When a (0001)-oriented surface of YAgSSe [R3̄m, No. 166] (slab thickness = 10.9 Å) is calculated with HSE06, the calculated Eg is 2.50 eV.
We ran HISS on a (112̄0)-oriented surface of Sc₄Pt₂AgZn [R3̄m, No. 166] (slab thickness = 4.7 Å) and found that its calculated Eg is 0.00 eV.